First-principles data

Q: What does RPBE ΔSCF on r²SCAN+rVV10 geometries give for a C atom (in C10H14CuO4; bonded to 3 H and C; one of 4 alike) of the adsorbed product of the step Cu(acac)2 → Cu(acac)* + acac* on clean Cu(111) (coverage 1.14 per nm²) (remark: its lab check passed, but had no case like this; the product may have lower forms; the hole is probably overscreened in this small cell)?
A: The core-level C 1s binding energy (from the Fermi level, calibrated to one measured line) is 284.86 eV.